orthorhombic NaHgIn(210) in Pnma / r²SCAN / E_surf 0.45 J m-2
orthorhombic SrGe2O5(100) in Pbam / r²SCAN / E_surf 0.85 J m-2
rhombohedral CdGaSbS(11-20) in R3m / r²SCAN / E_surf 0.44 J m-2
orthorhombic LiMg2Ag2(021) in Cmcm / r²SCAN / E_surf 0.91 J m-2